{"formula": "trigonal HfSe₂(0001)/cubic GaP(110) heterostructure, coincidence cell 3", "xc": "r2SCAN+rVV10 with HSE06 band edges", "valence offset (film less substrate) [eV]": -0.163, "conduction offset (film less substrate) [eV]": -1.38}
{"formula": "cubic Y₂Ti₂O₇(100)/monoclinic Zn₃Mo₂O₉(102̄) heterostructure", "xc": "r2SCAN+rVV10 with HSE06 band edges", "valence offset (film less substrate) [eV]": 0.0694, "conduction offset (film less substrate) [eV]": 0.166}
{"formula": "I4/mmm WSi2(110) on R-3m Sr3P2O8(0001)", "xc": "r2SCAN+rVV10", "remark": "this method failed a lab check: work of separation", "work of separation [J/m²]": 0.580}
{"formula": "P42/nmc HfO2(101) on Cmce LaOS(110)", "xc": "r2SCAN+rVV10", "work of separation [J/m²]": 0.849, "shortest distance across [Å]": 2.44, "interface dipole [eV]": 0.611}